Computed values

| compound | space group | case | functional | remark | formation energy [eV] |
|---|---|---|---|---|---|
| UFe8Al4 | C2/m | neutral U-on-Fe antisite (site 2 of 2), 26-atom supercell, referenced to the pure elements | LDA | doubtful: it includes the strain energy of another functional's geometry | -1.53 |